Cd4SSe3 in Cm, (010) surface, 4.3 Å film / DFT (PBE) / calculated smallest valence-to-conduction band gap at the same k-point 2.153 eV
HfTi3AuZn in Cm / optB88-vdW (remark: doubtful: it includes the strain energy of another functional's geometry) / ΔE_mix vs. C2/m Hf4AuZn and C2/m Ti4AuZn 18.13 meV atom⁻¹
Mn2CoAu intermetallic in P4/mmm, no. 123 / SevenNet-0 (machine-learned potential) (remark: not the ground state; doubtful: it relaxed to a cell whose proportions differ from the given one's by over 8%) / VRH shear modulus G 44.32 GPa / Hill Young's modulus EH 122.5 GPa / elastic tensor component C11 216.1 GPa / elastic tensor component C12 139.3 GPa / elastic tensor component C13 157.3 GPa / elastic tensor component C33 210.9 GPa
tantalum molybdenum nitride (Ta3Mo3N4) in P4mm, no. 99, P_N center (site 3 of 4), with 12.5% phosphorus / DFT (PBEsol) / electronic density of states near the Fermi level (within about 0.4 eV) 0.387 states/eV per atom